Computed values

According to DFT-LDA, Co$_{7}$Pd (P$\bar{6}$m2, no. 187) has a density of states N(E) averaged over approximately E$_{F}$ ± 0.2 eV of 0.853 states/eV per atom, a DOS spin polarization near E$_{F}$ of -61.85 % and a highest spin magnetic moment among all atomic sites of 1.611 Bohr magnetons. According to vdW-DF2, 1T-titanium(IV) telluride (P$\bar{3}$m1, no. 164) ([11$\bar{2}$0] axis strained uniaxially by +0.5%) has a density of states N(E) averaged over approximately E$_{F}$ ± 0.2 eV of 0.566 states/eV per atom, a mean Fermi velocity ⟨v$_{F}$⟩ of 2.445 10⁵ m/s, an energy relative to the unstrained structure of 0.114 meV atom⁻¹ and a uniaxial stress (+ tensile, − compressive) of 0.216 GPa. At the HSE06 hybrid DFT level, Y$_{4}$PdAu$_{2}$Zn (R$\bar{3}$m, no. 166) (under uniaxial strain of +2% in the [11$\bar{2}$0] direction, other dimensions fixed) shows a density of states N(E) averaged over approximately E$_{F}$ ± 0.2 eV of 0.449 states/eV per atom. According to r²SCAN+rVV10, CuPtNi2Al2 (Amm2) (+1.6% uniaxial strain along [001], other dimensions held) has a density of states N(E) averaged over approximately E$_{F}$ ± 0.2 eV of 0.415 states/eV per atom, an energy relative to the unstrained structure of 2.482 meV atom⁻¹ and a uniaxial stress (+ tensile, − compressive) of 3.900 GPa. At the MS-B86bl level, Pt$_{5}$Al (Cmmm, no. 65) (remark: doubtful: the average over energy may be far from the value at the Fermi level itself, and can even change the other way) shows a density of states N(E) averaged over approximately E$_{F}$ ± 0.2 eV of 0.796 states/eV per atom. According to HSE06 hybrid DFT, ZnSbAs (P3m1, no. 156) (under biaxial strain of -4.5% in the (0001) plane) has a density of states N(E) averaged over approximately E$_{F}$ ± 0.2 eV of 0.276 states/eV per atom and a mean Fermi velocity ⟨v$_{F}$⟩ of 11.54 10⁵ m/s. At the HSE06 hybrid DFT level, Ga$_{2}$AlN$_{2}$P (P3m1, no. 156) shows a density of states N(E) averaged over approximately E$_{F}$ ± 0.2 eV of 0.033 states/eV per atom. According to MS-PBEl, Pt$_{4}$S (P$\bar{4}$2$_{1}$c, no. 114) (remark: doubtful: the average over energy may be far from the value at the Fermi level itself, and can even change the other way) has a density of states N(E) averaged over approximately E$_{F}$ ± 0.2 eV of 0.486 states/eV per atom.